Computed values

Crystal, Case, Theory, Remark, Lowest formation energy of an interfacial Cu vacancy (against bulk Cu) [eV], Lowest formation energy of an interfacial Cu interstitial (against bulk Cu) [eV]
the coincidence interface of Cu(111) with Si-terminated 3C-SiC(111), "matched at 13:9 surface cells, rotated by 13.9°, SiC strained by -1.4% and -1.4%", r2SCAN, an idealized interface, 1.01, 2.18